First-principles data

We ran DD-r2SCANH on Cu$_2$InScO$_4$ (space group #10) and found that its calculated smallest direct gap is 3.175 eV.